rSCAN predicts that O7 Ti2 V2 in No. 227 has a largest spin moment on one atom of 1.934 μB.